r²SCAN run on amorphous indium zinc oxide with an atomic In:Zn ratio of 5:1, O atom (bonded to 4 In; 3.78 Å from the defect) at interstitial H (charge -1; as a hydroxyl; nearest metals Zn at 2.5 Å, In at 2.7 Å, In at 2.9 Å, In at 2.9 Å and In at 3.1 Å) (remark: such values missed their lab check; a learned potential made the glass; it may ionize in a larger cell; metals trap two of the electrons, and in HSE06 such forms are almost never as stable as charge +1; includes a lasting rearrangement of the glass) finished: ¹⁷O C_Q = -2.95 MHz, electric field gradient asymmetry parameter = 0.70
LDA run on Ca-substituted polar orthorhombic HfO2 with Ca on 3.12% of cation sites, having compensating vacancies on 1.56% and uncompensated vacancies on 3.12% of its O sites, zero external stress, random alloy modelled by one Hf31CaO61 SQS (remark: not checked against measurements) finished: mean static relative permittivity at constant strain = 21.4, mean electronic dielectric constant = 5.53, static relative permittivity εr along the long axis a at constant strain = 19.2, clamped static relative permittivity along b = 22.9, polar-axis (c) static dielectric constant, strain-clamped = 22.2